When the reaction [C2H3O2]* + Ru(acac)3 → acac* + [C2H3O2]Ru(acac)2 (Ru(acac)3 = tris(acetylacetonato)ruthenium) at a full inhibitor layer of acetic acid (bound by AcOH + OH* → C2H3O2* + H2O; 3.4 per nm²), less one molecule per cell, on non-crystalline SiO₂ with 4.1 surface OH groups per square nanometer (10 Pa gas pressure, 1.45 nm² cell) is calculated with transition-state theory on r2SCAN+rVV10 (remark: not checked against measurements; crowded by its periodic images; one patch of a glass that a learned potential made; the slab has a lower form; with estimated vibrations), the common logarithm of the forward reaction rate coefficient (per second, from the adsorbed state) at 250 °C is -10.7. When the reaction Hf(NMe2)4 → C8H23HfN4* + H* (by C-H scission; Hf(NMe2)4 = tetrakis(dimethylamido)hafnium) at a full inhibitor layer of p-toluidine (bound by toluidine → C7H8N* + ½ H2; 1.9 per nm²) on clean Ru(0001) surface (10 Pa gas pressure, 1.57 nm² cell) is calculated with transition-state theory on rev-vdW-DF2//r2SCAN+rVV10 (remark: not checked against measurements; an unconfirmed saddle; with estimated vibrations), the common logarithm of the forward reaction rate coefficient (per second, from the adsorbed state) at 250 °C is -4.0. We ran transition-state theory on rev-vdW-DF2//r2SCAN+rVV10 on the reaction HfCp(NMe2)3 → C11H22HfN3* + H* (by C-H scission; HfCp(NMe2)3 = (cyclopentadienyl)tris(dimethylamido)hafnium) at a full inhibitor layer of hexanethiol (bound by HexSH → C6H13S* + ½ H2; 6.1 per nm²) on bare W(110) (1.48 nm² cell, gas at 10 Pa) (remark: not checked against measurements; from a constrained structure, not a true saddle; other bonds change too; the inhibitors move aside, over an unknown barrier; with estimated vibrations) and found that its common logarithm of the forward reaction rate coefficient (per second, from the adsorbed state) at 250 °C is -108.4. When the reaction butanal → C4H7O* + H* (by C-H scission, with the H going to the surface's N) on clean c-TaN(100), distorted (10 Pa gas pressure, 1.54 nm² cell) is calculated with transition-state theory on optB88-vdW//r2SCAN+rVV10 (remark: r2SCAN+rVV10 missed its lab check on sticking probabilities; a bond of the adsorbed molecule is much longer than in the gas; its electronic state is in doubt; the ideal slab's distortion is peculiar to this cell), the common logarithm of the forward reaction rate coefficient (per second, from the adsorbed state) at 250 °C is 0.9. We ran transition-state theory on rev-vdW-DF2//r2SCAN+rVV10 on the reaction Ru(C6H6)(chd) → Ru(chd)* + C6H6* (Ru(C6H6)(chd) = (benzene)(1,3-cyclohexadiene)ruthenium) on clean Cu(111) surface (10 Pa gas pressure, 0.88 nm² cell) (remark: this method missed its lab check on sticking probabilities; from a constrained structure, not a true saddle; with estimated vibrations) and found that its common logarithm of the forward reaction rate coefficient (per second, from the adsorbed state) at 250 °C is -3.5. We ran transition-state theory on HSE06-D3(BJ)//r2SCAN+rVV10 on the reaction O-H* + Hf(NMe2)4 → O-Hf(NMe2)3* + HNMe2 (Hf(NMe2)4 = tetrakis(dimethylamido)hafnium) at a full inhibitor layer of 1-hexyne (bound by BuCCH + OH* → C6H9* + H2O; 5.0 per nm²) on non-crystalline HfO₂ with 6.7 surface OH groups per square nanometer (10 Pa gas pressure, 1.19 nm² cell) (remark: not checked against measurements; from a constrained structure, not a true saddle; one patch of a glass that a learned potential made; with estimated vibrations) and found that its common logarithm of the forward reaction rate coefficient (per second, from the adsorbed state) at 250 °C is -45.4. When the reaction MoO2(acac)2 → C10H13MoO6* + H* (by C-H scission, on the surface's metal atoms; MoO2(acac)2 = bis(acetylacetonato)dioxomolybdenum) at a full inhibitor layer of aniline (bound by aniline → C6H6N* + ½ H2; 4.5 per nm²), less one molecule per cell, on clean TiN(100) surface (10 Pa gas pressure, 1.78 nm² cell) is calculated with transition-state theory on optB88-vdW//r2SCAN+rVV10 (remark: not checked against measurements; from a constrained structure, not a true saddle; its electronic state is in doubt; other bonds change too; with estimated vibrations), the common logarithm of the forward reaction rate coefficient (per second, from the adsorbed state) at 250 °C is 0.5. When the reaction SiMe3(NMe2) → SiC4H12N* + CH3* (SiMe3(NMe2) = (dimethylamino)trimethylsilane) on clean amorphous Al₂O₃ (10 Pa gas pressure, 1.11 nm² cell) is calculated with transition-state theory on ωB97M-V//r2SCAN+rVV10 (remark: r2SCAN+rVV10 missed its lab check on sticking probabilities; one patch of a glass that a learned potential made), the common logarithm of the forward reaction rate coefficient (per second, from the adsorbed state) at 250 °C is 2.5, the lg(k_rev/s⁻¹), T = 250 °C is -3.2 and the log10(forward TOF / s⁻¹) at 250 °C, without the back reaction is 2.5.